Computed values

| Compound | Space group | Theory | Computed bandgap energy [eV] |
|---|---|---|---|
| NaSr4B3N6 | Im-3m | HSE06 | 3.11 |
| RbAuSe | Pmma | HSE06 | 2.03 |
| Ba2AgBSe4 | Fddd | HSE06 | 2.76 |
| BPS3 | P213 | HSE06 | 3.65 |
| LiRhGe2O6 | C2/c | r2SCAN | 1.98 |
| RbIn4I5 | P4/mmm | HSE06 | 1.66 |
| Ba2CuWO6 | I4/mmm | r2SCAN | 1.41 |
| Mg6PtO8 | Pmmm | HSE06 | 4.26 |
| BaW2O7 | P-6m2 | HSE06 | 6.03 |
| ScZr2TaO8 | I-42m | HSE06 | 5.56 |
| HfGeBr6 | R-3 | HSE06+D3 | 2.77 |
| RbPb2ClF4 | P4mm | HSEsol | 4.68 |
| NaVMo2O8 | P2 | r²SCAN+U | 1.16 |
| ScAl3C3 | P63/mmc | r²SCAN+rVV10 | 0.27 |
| Rb2HfO3 | C2/m | HSE06 | 5.06 |
| W10Os2C7 | R-3m | r2SCAN | 0.00 |